At the HSE06 level, F_i–C_O in monoclinic hafnium oxide (space group P2_1/c, monoclinic) (remark: C_O–F_i(+5) can rearrange into a lower defect; C_O–F_i(+5) may not be converged; C_O–F_i can rearrange into a lower defect; the host may rearrange around C_O(+6); C_O(+6) may not be converged; F_i(+1) can rearrange into a lower defect; F_i can rearrange into a lower defect) shows an E_bind for Fermi level at the host's own trapped hole's level (> 0 is attractive) of -0.08 eV.